First-principles data

Mo(CO)6/c-TaN(100), clean surface, distorted, non-dissociative adsorption, θ = 0.65 nm⁻² by rev-vdW-DF2 (remark: the thin slab distorts; the surface is metastable, as it has a lower form) → shortest bond length between an C atom of the adsorbate and an Ta atom of the surface 2.06 Å